MACE-MPA-0 (machine-learned potential) run on PbHfSi3O9 (space group P-6c2) finished: E_form = -2.92 eV/atom
GGA-PBE run on NiGe (space group P63/mmc) finished: E_form = -0.24 eV/atom
SevenNet-0 (machine-learned potential) run on Hf2Ti2NbN5 (space group R3m) finished: E_form = -1.61 eV/atom
r²SCAN+SOC run on Al3B5N8 (space group P3m1) (remark: doubtful: it includes the strain energy of another functional's geometry) finished: E_form = -0.61 eV/atom
GGA-PBEsol run on SrBaZr2O6 (space group P4/mmm) finished: E_form = -3.37 eV/atom
GGA-PBEsol run on PbHfO3 (space group P4mm) finished: E_form = -2.63 eV/atom
LDA run on CsCu4As3 (space group P4/mmm) (remark: doubtful: it includes the strain energy of another functional's geometry) finished: E_form = -0.08 eV/atom
GGA-PBE run on YMn2O4 (space group C2/c) (remark: not the ground state) finished: E_form = -2.21 eV/atom
SCAN run on MnNiP (space group P-62m) (remark: doubtful: it includes the strain energy of another functional's geometry) finished: E_form = -0.60 eV/atom
r²SCAN+rVV10 run on In8P5As3 (space group Pm) (remark: doubtful: it includes the strain energy of another functional's geometry) finished: E_form = -0.33 eV/atom
GGA-PBE run on TaMoN2 (space group P-3m1) finished: E_form = -0.67 eV/atom
PET-OMAD-S (machine-learned potential) run on Ti3Nb2CN4 (space group R3m) finished: E_form = -1.47 eV/atom
GGA-PBEsol run on CuIn (space group Pm-3m) finished: E_form = 0.14 eV/atom
PET-OMAD-S (machine-learned potential) run on Pt3Zn3Sn2 (space group Pmm2) finished: E_form = -0.29 eV/atom
SevenNet-l3i5 (machine-learned potential) run on LaYAl2Se6 (space group R32) finished: E_form = -1.23 eV/atom
GGA-PBE run on HfSnTi2O8 (space group P2) finished: E_form = -2.73 eV/atom
GGA-PBE run on Zn2SeTe (space group P-6m2) finished: E_form = -0.24 eV/atom
r²SCAN run on NaAu5 (space group P6/mmm) finished: E_form = -0.22 eV/atom
rev-vdW-DF2 run on PtReSe4 (space group P2/m) finished: E_form = -0.14 eV/atom
GGA-PBEsol run on La2Al3Sn (space group Pmm2) finished: E_form = -0.55 eV/atom
LDA run on HgMg2S2Se (space group P3m1) finished: E_form = -0.95 eV/atom
PW91 run on ZrCoNiSi2 (space group I-4m2) (remark: doubtful: it includes the strain energy of another functional's geometry) finished: E_form = -0.77 eV/atom
GGA-PBEsol run on Mo2Cr2CN3 (space group P-6m2), P-6m2 order with 20% unlike pairs finished: E_form = -0.55 eV/atom
SevenNet-l3i5 (machine-learned potential) run on RbKGeF6 (space group P3m1) finished: E_form = -2.80 eV/atom